When a Zn atom (bonded to 4 O; 3.24 Å from the defect) at interstitial H (charge -1; as H on metal; nearest metals Ga at 1.6 Å, In at 2.5 Å, In at 2.8 Å, In at 3.1 Å and Ga at 3.2 Å) in amorphous InGaZnO4 is calculated with DFT-r2SCAN (remark: such values missed their lab check; a learned potential made the glass; usually not the lowest form at this charge; the sign means little, as η is near 1), the ⁶⁷Zn quadrupole coupling constant (C_Q) is -19.1 MHz and the electric-field-gradient (EFG) asymmetry η is 0.99.